First-principles data

Formula & Space group & experiment & Theory & Remark & Result \\
\hline
La$_2$NiPd$_3$Sn$_4$ & P$\bar{4}$m2 & - & r²SCAN & - & plasma frequency 4.40 eV; rms Fermi velocity 5.21 ×10⁵ m/s; resistivity times mean free path 14.1 ×10⁻¹⁶ Ω m²; lowest plasma frequency 3.30 eV; highest plasma frequency 4.85 eV; resistivity times mean free path along best axis 11.7 ×10⁻¹⁶ Ω m² \\
Y$_2$Ag$_2$In$_3$ & C2/m & - & r²SCAN & - & elastic constant (C46) -0.9 GPa \\
HfI2Cl2 & P2/c & - & r2SCAN+rVV10 & - & theoretical band gap 2.72 eV \\
Ba$_2$CuScO$_4$ & P4/mmm & - & r²SCAN & - & mean Bader basin volume (Ba) 24.8 Å³; mean Bader basin volume (Cu) 22.5 Å³; mean Bader basin volume (Sc) 8.1 Å³; mean Bader basin volume (O) 13.9 Å³ \\
Ti$_{10}$PtSb$_5$ & I422 & - & r²SCAN & - & mean Bader basin volume (Ti) 12.6 Å³; mean Bader basin volume (Pt) 25.7 Å³; mean Bader basin volume (Sb) 27.8 Å³ \\
Be$_2$CoF$_6$ & C2/c & - & r2SCAN+U & - & field gradient Vzz (Be) 0.20 ×10²¹ V/m²; field gradient's asymmetry (Be) 0.75; quadrupole coupling size (Be) 0.262 MHz; highest NQR line (Be) 0.143 MHz; field gradient Vzz (Co) -8.71 ×10²¹ V/m²; field gradient's asymmetry (Co) 0.59 \\
CaPt$_2$InGe & P4/nmm & - & r²SCAN & - & quadrupole coupling size (In) 109 MHz; highest NQR line (In) 18.1 MHz; field gradient Vzz (Ge) -4.65 ×10²¹ V/m²; field gradient's asymmetry (Ge) 0.00; quadrupole coupling size (Ge) 22.0 MHz; highest NQR line (Ge) 3.67 MHz \\
C$_{26}$H$_{24}$Cl$_6$Ga$_2$P$_2$ & P$\bar{1}$ & - & HSE & - & theoretical band gap 4.84 eV \\
VFe$_6$Si$_5$ & Immm & - & r²SCAN & - & magnetic moment 0.00 μB per atom \\
BaSrIrGa & R3m & - & r2SCAN+rVV10 & - & bulk modulus 27 GPa \\
SrIrGe & P4/nmm & - & r2SCAN+rVV10 & - & quadrupole coupling size (Ge) 2.64 MHz; highest NQR line (Ge) 0.440 MHz \\
TiCoNiRh & Pmmm & - & r²SCAN & - & bulk modulus 204 GPa \\
Pd4S & P-421c & formation enthalpy -16.5 kcal/mol, or -0.143 eV/atom (298 K) & r²SCAN & - & formation energy -0.22 eV per atom \\
ZrSnO$_4$ & C2/c & - & r²SCAN & - & gap slope with pressure 29.3 meV/GPa; theoretical gap slope with log volume -5.85 eV; hydrostatic bulk modulus 199 GPa \\
BaMnGe$_2$S$_6$ & C2/c & - & r²SCAN & - & gap slope with pressure -2.7 meV/GPa; theoretical gap slope with log volume 0.13 eV; theoretical least direct gap slope with log volume -0.31 eV; log moment slope with log volume 0.10; hydrostatic bulk modulus 46.4 GPa \\
La2AuTe & Cmcm, orthorhombic & - & r2SCAN+rVV10 & - & nearest neighbours (Au–Au) 3.15 Å; nearest neighbours (La–Au) 3.21 Å; nearest neighbours (La–Te) 3.22 Å \\
Na2La(CO3)(PO4) & P21/m & - & r²SCAN & - & mean Bader basin volume (Na) 9.2 Å³; mean Bader basin volume (La) 18.6 Å³; mean Bader basin volume (C) 3.5 Å³; mean Bader basin volume (P) 2.9 Å³; mean Bader basin volume (O) 17.1 Å³ \\
Na3O(NO2) & I4cm & - & r²SCAN & - & electron effective mass 13.00 electron masses \\
Sc$_4$Hf$_2$Sn$_3$N$_3$ & C2/c & - & r²SCAN & - & formation energy -1.32 eV per atom \\
C$_2$S$_7$Cl$_6$ & P$\bar{1}$ & - & HSE & - & theoretical least direct gap 3.99 eV; theoretical band gap with spin-orbit coupling 3.88 eV \\
Mg$_4$Pd$_5$Sn$_4$ & R3m & - & r²SCAN & - & volume 19.6 Å³ per atom \\
SrCa$_5$S$_6$ & C2/m & - & r²SCAN & - & field gradient Vzz (Sr) 0.25 ×10²¹ V/m²; field gradient's asymmetry (Sr) 0.75; quadrupole coupling size (Sr) 1.82 MHz; highest NQR line (Sr) 0.289 MHz \\
TbOI & P4/nmm & - & r2SCAN+rVV10 & 4f levels left out & theoretical least direct gap 4.12 eV; theoretical band gap with spin-orbit coupling 3.57 eV; theoretical least direct gap with spin-orbit coupling 3.78 eV \\
Sc$_2$RuIn & P4/mmm & - & r²SCAN & - & nearest neighbours (Sc–Ru) 2.78 Å; nearest neighbours (Sc–In) 3.10 Å \\
InI$_2$Br & P1 & - & r2SCAN+rVV10 & - & mean Bader charge (In) 1.32 e; mean Bader charge (I) -0.39 e; mean Bader charge (Br) -0.54 e \\
La2NCl2F & Ibam & - & r²SCAN & - & electron mass (along a) 0.63 m_e; electron mass (along c) 0.63 m_e; electron mass (along b) 1.1 m_e \\
NaH$_2$F$_3$ & Pnma & - & r²SCAN & - & mean Bader charge (Na) 0.91 e; mean Bader charge (H) 0.75 e; mean Bader charge (F) -0.80 e \\
Ba$_4$Mg$_3$Ga & P4/mmm & - & r²SCAN & - & mean Bader charge (Ba) 0.95 e; mean Bader charge (Mg) -0.82 e; mean Bader charge (Ga) -1.34 e \\
Cs$_2$AgVBr$_6$ & Fm$\bar{3}$m & - & HSE & - & theoretical least direct gap 2.51 eV \\
BaPt$_6$Si$_4$ & P1 & - & r²SCAN & - & field gradient Vzz (Ba) -3.89 ×10²¹ V/m²; field gradient's asymmetry (Ba) 0.63; quadrupole coupling size (Ba) 22.2 MHz; highest NQR line (Ba) 11.8 MHz \\
SrAuGa2Al & Imm2 & - & r²SCAN & - & quadrupole coupling size (Al) 6.43 MHz; highest NQR line (Al) 1.85 MHz \\
Ta$_3$Sb & P4/mmm & - & r²SCAN & - & interband ε2 (0.5 eV) 45; interband ε2 (0.75 eV) 37; interband ε2 (1 eV) 33; interband ε2 (1.25 eV) 30; interband ε2 (1.5 eV) 31; interband ε2 (2 eV) 24 \\